PBEsol predicts that the (110) surface plane of MoRh intermetallic [P4/mmm] (5.8 Å thick layer) has a work function of 4.63 eV.

r2SCAN+D3(BJ)-ATM predicts that the (100) surface plane of Hg3ZnTe4 (mercury zinc telluride) [I-42m] (16.0 Å thick layer) (remark: doubtful: it includes the strain energy of another functional's geometry) has a surface energy of 0.49 J/m².

r2SCAN gives Ga2AlN2P(100) [Imm2] (5.1 Å thick layer) an ionization potential of 5.56 eV.

r2SCAN predicts that ScIn4AlN6 (scandium indium aluminum nitride) [C2] has a lattice constant a of 4.852 Å, a lattice constant b of 14.59 Å and a lattice constant c of 4.881 Å.

r2SCAN+SOC predicts that Ti3TaNb2GeSi2 [Amm2] has a computed band gap of 0.00 eV.

rSCAN predicts that Cu2ZnGeS2Se2(110) [Pmn21] (10.0 Å thick layer) has an ionization potential of 5.11 eV.

WC predicts that La6CuSe5 (lanthanum copper selenide) [C2/m] has a density of states within about 0.4 eV of the Fermi level of 0.663 states/eV per atom.

BLYP predicts that a neutral Bi-site vacancy (site 1 of 3) in Bi5S7 (bismuth sulfide) [C2/m] (36-site supercell, μ_Bi at the Bi-rich limit) (remark: doubtful: it includes the strain energy of another functional's geometry) has a defect formation energy of -1.12 eV.

r2SCAN gives CsRbKCdF5 [Imm2] a shear modulus (Hill average) of 15.71 GPa, a Young's modulus (Hill average) of 41.43 GPa, an energy of mixing from CsK2CdF5 and CsRb2CdF5 in the Immm structure of 3.098 meV/atom, a Poisson's ratio (Hill average) of 0.319, a longitudinal speed of sound in a polycrystal of 3.734 km/s and a transverse speed of sound in a polycrystal of 1.926 km/s.

BEEF-vdW predicts that the (110) surface plane of RhCoNiAl3 intermetallic [P4mm] (8.2 Å thick layer) (remark: doubtful: it includes the strain energy of another functional's geometry) has a surface energy of 1.83 J/m².

HISS predicts that the (010) surface of Pb6Se5 [C2/m] (12.6 Å film) (remark: doubtful: this k-mesh is coarse for a metal) has an electron affinity of 4.05 eV.

HSE06 gives a substitutional Nb impurity at the Mo site in MoP2 (molybdenum phosphide) [Cmc21] (1 out of 12) a substitution energy of -0.27 eV.

PBEsol predicts that a neutral O-site vacancy (site 1 of 3) in WTi3O8 (tungsten titanium oxide) [C2/m] (calculated in a cell of 36 atoms) has a density of states within about 0.4 eV of the Fermi level of 0.424 states/eV per atom, a net spin moment of the cell of 0.000 μB and a largest spin moment on one atom of 0.000 μB.

HSE06 predicts that Pb6Se5Te(010) [C2/m] (6.5 Å thick layer) (remark: doubtful: it includes the strain energy of another functional's geometry) has a surface energy of 0.56 J/m².

HSE06+D3(BJ) gives AuAlS2 (gold aluminum sulfide) [Ibam] a computed widest gap near the Fermi level of 2.076 eV and a computed gap between filled and empty levels of 2.076 eV.

r2SCAN predicts that a substitutional Y impurity at the Th site in ThSnI6 (thorium tin iodide) [P-31c] (1 out of 4) has a substitution energy of 1.00 eV.

HSE06 predicts that Ir6InAl intermetallic [P4/mmm] has a density of states within about 0.4 eV of the Fermi level of 0.704 states/eV per atom.

PET-MAD-S 1.6 (machine-learned potential) predicts that a neutral Se-site vacancy (next to 3 Mo) in NbMo3S4Se4 [P-6m2] (36-atom cell, chemical potentials of the pure elements) (remark: doubtful: it includes the strain energy of another functional's geometry) has a defect formation energy of 2.49 eV.

PBEsol predicts that Nb3Ni5Sb5 (niobium nickel antimonide) [C2] has a lowest optical phonon at the zone centre (negative if imaginary) of 94.78 cm⁻¹.

HSE06 gives K3HWOS4 [Pmn21] a computed widest gap near the Fermi level of 3.402 eV and a computed gap between filled and empty levels of 3.402 eV.

HSE06 gives the (0001) surface of PtPd3Cu3 [R-3] (8.7 Å film) a computed band gap of 0.00 eV.

HSE03 predicts that the (11-20) surface plane of BaAu3Si (barium gold silicide) [R3m] (6.8 Å thick layer) (remark: doubtful: the cells may differ in a second way, such as a distortion that only some of them made, so their differences needn't come from the stated change) has a density of states within about 0.2 eV of the Fermi level of 0.614 states/eV per atom.

HISS predicts that In3GaPSb3(11-20) [R3m] (11.1 Å thick layer) has a computed smallest direct gap of 1.381 eV.

LDA gives the (11-20) surface of CaBe2P2 [P-3m1] (9.3 Å film) an electron affinity of 3.18 eV.